{"compound": "ZrNbN", "space_group": "No. 129", "method": "PBEsol", "calculated band gap [eV]": 0.00}
{"compound": "Na3GeTe3", "space_group": "No. 14", "method": "r2SCAN+rVV10", "volume [Å³/atom]": 31.1}
{"compound": "Pb24NiSn7Te32", "space_group": "No. 160", "method": "r2SCAN+rVV10", "bulk modulus [GPa]": 37}
{"compound": "Rh2Sn3", "space_group": "No. 194", "method": "r2SCAN", "density [g/cm³]": 9.14, "energy above competing phases [meV/atom]": 44, "cohesive energy [eV/atom]": 4.53, "states at Fermi level [per eV per atom]": 0.33}
{"compound": "ordered CdSn0.5Si0.5P2(103)", "space_group": "No. 82", "method": "r2SCAN+rVV10", "surface energy [J/m2]": 0.96}
{"compound": "MgCu3", "space_group": "No. 59", "method": "r2SCAN", "shear modulus [GPa]": 39, "Young's modulus [GPa]": 104}
{"compound": "Ca2Os3B5", "space_group": "No. 5", "system": "H interstitial", "method": "r2SCAN", "binding energy of one added H atom [eV]": 0.09, "volume that one added H atom takes up [Å³]": 2.8, "change of the cell's net moment with one H atom added [μB]": 0.00}
{"compound": "Sr7MnRh8Te8O48", "space_group": "No. 5", "method": "r2SCAN", "energy of formation [eV/atom]": -1.56}
{"compound": "MgGeI2Br2", "space_group": "No. 166", "method": "HSE06+D3", "energy of formation [eV/atom]": -0.88}
{"compound": "InGa7N8", "space_group": "Cm", "method": "r2SCAN", "density [g/cm³]": 6.26, "energy above competing phases [meV/atom]": 30, "cohesive energy [eV/atom]": 4.34}
{"compound": "CaPr2Te4", "space_group": "I-42d", "method": "r2SCAN+rVV10", "volume [Å³/atom]": 31.4}
{"compound": "NaBa7W8O32(112)", "space_group": "No. 82", "method": "r2SCAN", "surface energy [J/m2]": 0.52}
{"compound": "Zr2CoP", "space_group": "P21/m", "method": "r2SCAN", "density [g/cm³]": 6.77, "energy above competing phases [meV/atom]": 13, "cohesive energy [eV/atom]": 5.82, "states at Fermi level [per eV per atom]": 0.66}
{"compound": "GeIrTe", "space_group": "No. 61", "method": "the study of doping limits (r2SCAN, against HSE06's band edges)", "n-type doping limit below the conduction-band bottom [eV]": -0.59, "p-type doping limit above the valence-band top [eV]": -0.22}
{"compound": "1T-ZrS2", "space_group": "No. 164", "system": "Al substitutional on Zr", "method": "r2SCAN+rVV10, against HSE06's band edges", "defect's deepest level, from the nearer band edge [eV]": 0.23, "defect's donor level, below the conduction-band bottom [eV]": 1.45, "Al's acceptor level above the valence-band top [eV]": 0.23}
{"compound": "Ni3RuSi2", "space_group": "No. 26", "method": "r2SCAN", "volume [Å³/atom]": 11.4}
{"compound": "Na3W2N5", "space_group": "I41", "method": "r2SCAN", "density [g/cm³]": 5.36, "energy above competing phases [meV/atom]": -15, "cohesive energy [eV/atom]": 4.90}
{"compound": "Hf4C2N", "space_group": "C2/m", "method": "r2SCAN", "density [g/cm³]": 12.86, "energy above competing phases [meV/atom]": 96, "cohesive energy [eV/atom]": 7.69, "states at Fermi level [per eV per atom]": 0.31}
{"compound": "beta-LiGaO2(010)", "system": "atoms: as cut", "method": "band alignment in G0W0 (on r2SCAN's bands)", "ionisation energy by G0W0 [eV]": 8.26, "electron affinity by G0W0 [eV]": 2.04}
{"compound": "FeCo7", "space_group": "Fm-3m", "system": "(111) surface, sites: 1", "method": "RPA, on RPBE's structures", "adsorption energy of H in the RPA [eV]": -0.39, "adsorption energy of O in the RPA [eV]": -0.20, "adsorption energy of H less that of O in the RPA [eV]": -0.19}
{"compound": "YNi2Ga5", "space_group": "Immm", "method": "PBEsol", "bulk modulus [GPa]": 109}
{"compound": "MgFe2Ti2Sn(PO4)6", "space_group": "No. 146", "method": "r2SCAN+U", "net moment [μB/atom]": 0.00}
{"compound": "CsNdHgTe3", "space_group": "Cmcm", "method": "r2SCAN+rVV10", "remark": "4f moments left out", "net moment [μB/atom]": 0.00}
{"compound": "Sr24Nb15TeO64", "space_group": "No. 160", "method": "r2SCAN", "remark": "the magnetic order is undecided", "net moment [μB/atom]": 0.01}
{"compound": "RbLaW2O8", "space_group": "No. 12", "method": "r2SCAN+rVV10", "electrons' distance to the next band at their edge [eV]": 0.19, "holes' least distance to the next band, among the states near their edge [eV]": 0.04, "hole mass in the lightest direction [mₑ]": 2.59, "hole mass in the heaviest direction [mₑ]": 23.67, "distance from the holes' edge to the other spin's [eV]": 0.00, "holes' distance to the next band at their edge [eV]": 0.20}
{"compound": "Sr2SiSe4(001)", "space_group": "No. 40", "method": "r2SCAN+rVV10", "surface energy [J/m2]": 0.54}
{"compound": "Fe4CoAlB2", "space_group": "I4/mcm", "method": "r2SCAN", "net moment [μB/atom]": 1.38}
{"compound": "Ba3LaO4", "space_group": "No. 166", "method": "r2SCAN", "net moment [μB/atom]": 0.00}
{"compound": "CdZn2S3", "space_group": "Cmc21", "method": "r2SCAN", "electronic permittivity by r2SCAN": 5.42}
{"compound": "DyNiGe", "space_group": "Pnma", "method": "r2SCAN", "remark": "4f moments left out", "net moment [μB/atom]": 0.00}
{"compound": "LiCdVO4", "space_group": "Cmcm", "method": "r2SCAN+U", "shear modulus [GPa]": 38, "Young's modulus [GPa]": 101}
{"compound": "GaSiS(0001)", "space_group": "No. 166", "method": "r2SCAN", "ionization energy [eV]": 5.62}